DFT results

Compound & System & Functional & Remark & Harmonic wavenumber [cm-1] \\
\hline
α-cristobalite SiO2(101) with 4.9 single silanols per nm² & band of the O-H stretch of weakly hydrogen-bonded OH bonded to Si (one mode per cell) at the reacting site after the step O-SiMe3* + SiH2Cl2 → O-SiH2Cl* + SiMe3Cl (earlier: SiMe3(NMe2) binds at O-H and loses NMe2 as HNMe2), 1.6 nm² cell & rev-vdW-DF2 & such values missed their lab check in r2SCAN+rVV10; the product may have lower forms & 3612 \\